Simulation summary

Calculations on Nb substituting for Ge in Cu2ZnGeTe4 in I-42m (1 in 5) with PET-OMat-S+D3(BJ) (machine-learned potential) yield a ΔE_sub of 0.63 eV. Calculations on a neutral vacancy on the Si sublattice (V_Si) (3-fold site) in Ge2Si3C3 in Amm2 (pure-element reservoirs, 32-atom supercell) with PBEsol (remark: doubtful) yield an energy of formation of -0.62 eV. Calculations on Ta2WMn in P4/mmm with r2SCAN yield a lowest zone-center optical phonon frequency (negative if imaginary) of 102.5 cm⁻¹. With r2SCAN, we obtain for a sheet of SnGeBi4Te8 a calculated largest energy gap near the Fermi level of 0.879 eV and a calculated occupied-unoccupied gap of 0.879 eV.